Calculated properties

DFT-r2SCAN predicts that La3ScGe2 (space group Immm) has a ⟨V_Bader⟩(La) of 27.2 Å^3, a ⟨V_Bader⟩(Sc) of 17.1 Å^3 and a ⟨V_Bader⟩(Ge) of 35.9 Å^3.
DFT-r2SCAN predicts that Ti6IrGa (space group Pm-3) has a ⟨V_Bader⟩(Ti) of 12.7 Å^3, a ⟨V_Bader⟩(Ir) of 28.6 Å^3 and a ⟨V_Bader⟩(Ga) of 22.8 Å^3.
r2SCAN+rVV10 gives MgPo2 (space group Pa-3) a ⟨V_Bader⟩(Mg) of 7.2 Å^3 and a ⟨V_Bader⟩(Po) of 44.4 Å^3.
r2SCAN+U gives MnSbO4 (space group Cm) a ⟨V_Bader⟩(Mn) of 8.2 Å^3, a ⟨V_Bader⟩(Sb) of 9.1 Å^3 and a ⟨V_Bader⟩(O) of 14.2 Å^3.
DFT-r2SCAN gives K3(AsF6)Cl2 (space group C2/m) a ⟨V_Bader⟩(K) of 21.6 Å^3, a ⟨V_Bader⟩(As) of 5.0 Å^3, a ⟨V_Bader⟩(Cl) of 38.6 Å^3 and a ⟨V_Bader⟩(F) of 16.5 Å^3.
r2SCAN+rVV10 predicts that C16H8Cl2CuN2O4 (space group P21) has a ⟨V_Bader⟩(N) of 12.1 Å^3, a ⟨V_Bader⟩(H) of 5.9 Å^3, a ⟨V_Bader⟩(Cu) of 11.0 Å^3, a ⟨V_Bader⟩(C) of 9.1 Å^3, a ⟨V_Bader⟩(O) of 15.9 Å^3 and a ⟨V_Bader⟩(Cl) of 29.8 Å^3.
r2SCAN+rVV10 gives K3Tm3ZrS8 (space group R-3m) a ⟨V_Bader⟩(K) of 21.0 Å^3, a ⟨V_Bader⟩(Tm) of 14.3 Å^3, a ⟨V_Bader⟩(Zr) of 12.6 Å^3 and a ⟨V_Bader⟩(S) of 32.3 Å^3.
DFT-r2SCAN predicts that ScRh3Ga2 (space group P-3m1) has a ⟨V_Bader⟩(Sc) of 9.2 Å^3, a ⟨V_Bader⟩(Rh) of 17.7 Å^3 and a ⟨V_Bader⟩(Ga) of 12.0 Å^3.